Simulation summary

Zn4Mg3S7 (space group Cm, monoclinic), neutral V(Mg) (site 1 of 3), 42-atom cell, from the pure elements
functional: DFT (r2SCAN)
E_f: 6.28 eV

W2TiZrSi8 (space group C222, orthorhombic), neutral Zr(W), 24-atom cell, from the pure elements
functional: PET-MAD-S 1.6 (machine-learned potential)
E_f: -1.04 eV

CaFe2Ni3 (space group P6/mmm), neutral Ni vacancy, 36-atom cell, from the pure elements
functional: BEEF-vdW
remark: doubtful: it includes the strain energy of another functional's geometry
E_f: 1.69 eV

ScFe4Ga (space group F-43m), neutral Sc vacancy, 24-atom cell, from the pure elements
functional: hybrid DFT (HSE06)
remark: doubtful: it includes the strain energy of another functional's geometry
E_f: 3.22 eV

SnPdLa (space group P31m, trigonal), neutral V(Pd) (next to 3 La and 6 Sn), 27-atom cell, from the pure elements
functional: PET-MAD-S 1.6 (machine-learned potential)
E_f: 1.74 eV

Mg14CuAl (space group P-6m2), neutral Mg vacancy (next to 2 Cu and 10 Mg), 48-atom cell, from the pure elements
functional: SG4
remark: doubtful: it includes the strain energy of another functional's geometry
E_f: 0.81 eV

Zr2N2Te (space group P-3m1, trigonal), neutral V(Te), 30-atom cell, from the pure elements
functional: DFT (r2SCAN)
E_f: 2.23 eV

ZnHg3Cd2S6 (space group P3m1, trigonal), neutral V(Hg) (site 2 of 3), 48-atom cell, from the pure elements
functional: DFT (PBEsol)
remark: doubtful
E_f: 2.37 eV

SnGe11 (space group P31m, trigonal), neutral V(Ge) (site 5 of 5), 36-atom cell, Ge-rich
functional: DFT (LDA)
remark: doubtful: it includes the strain energy of another functional's geometry
E_f: 2.47 eV

InGa6AsSb6 (space group P1), neutral Ga vacancy (site 3 of 6), 42-atom cell, from the pure elements
functional: DFT (r2SCAN)
E_f: 2.59 eV

GaAlSb2 (space group C222), neutral H interstitial, 24-atom cell, from the pure elements
functional: r2SCAN+D3(BJ)
E_f: 1.64 eV

SnGe5 (space group P-3m1, trigonal), neutral V(Ge) (site 5 of 5), 36-atom cell, Ge-rich
functional: PET-MAD-S 1.6 (machine-learned potential)
E_f: 2.71 eV